Computed values

Task: estimate the DFT (r2SCAN) result for KIn(TeO3)2 (Pnma).
Answer: root mean square displacement (RMSD) of Te along the crystallographic a axis at 298 K 0.088 angstrom, u_rms(Te) along b at 298 K 0.087 angstrom, r.m.s. amplitude of thermal vibration of Te along the c-axis at T = 298 K 0.104 angstrom, root mean square displacement (RMSD) of O along the crystallographic a axis at 298 K 0.120 angstrom, u_rms(O) along b at 298 K 0.112 angstrom and r.m.s. amplitude of thermal vibration of O along the c-axis at T = 298 K 0.132 angstrom

Q: What does DFT (r2SCAN) give for V2Fe3Ge2 (R3m)?
A: The r.m.s. amplitude of thermal vibration of V along the c-axis at T = 298 K is 0.059 angstrom, the root mean square atomic displacement (V, ⊥ c, 298 K) is 0.058 angstrom, the r.m.s. amplitude of thermal vibration of Fe along the c-axis at T = 298 K is 0.055 angstrom, the root mean square atomic displacement (Fe, ⊥ c, 298 K) is 0.054 angstrom, the r.m.s. amplitude of thermal vibration of Ge along the c-axis at T = 298 K is 0.060 angstrom and the root mean square atomic displacement (Ge, ⊥ c, 298 K) is 0.058 angstrom.

Task: estimate the r2SCAN+U result for Ni5O8 (C2/m).
Answer: root mean square displacement (RMSD) of Ni along the crystallographic a axis at 298 K 0.062 angstrom, u_rms(Ni) along b at 298 K 0.053 angstrom, r.m.s. amplitude of thermal vibration of Ni along the c-axis at T = 298 K 0.060 angstrom, root mean square displacement (RMSD) of O along the crystallographic a axis at 298 K 0.071 angstrom, u_rms(O) along b at 298 K 0.064 angstrom and r.m.s. amplitude of thermal vibration of O along the c-axis at T = 298 K 0.068 angstrom

Task: estimate the r2SCAN+rVV10 result for NbS2Br2 (C2/m).
Answer: root mean square displacement (RMSD) of Nb along the crystallographic a axis at 298 K 0.089 angstrom, u_rms(Nb) along b at 298 K 0.076 angstrom, r.m.s. amplitude of thermal vibration of Nb along the c-axis at T = 298 K 0.108 angstrom, root mean square displacement (RMSD) of S along the crystallographic a axis at 298 K 0.116 angstrom, u_rms(S) along b at 298 K 0.104 angstrom and r.m.s. amplitude of thermal vibration of S along the c-axis at T = 298 K 0.134 angstrom